At the rev-vdW-DF2 level, the reaction RuCp2* + O* → Ru(cyclo[CCHCHCHCH])(Cp)* + OH* on Ru(10-15) shows a C-H distance in the transition state (breaking bond) of 1.44 Å, a H-O distance in the transition state (forming bond) of 1.30 Å, a magnitude of the transition state's imaginary frequency (rigid slab) of 1680 cm-1, a net Bader charge on the adsorbate in the transition state of -1.38 e and a zero-point correction to the forward barrier of -0.17 eV.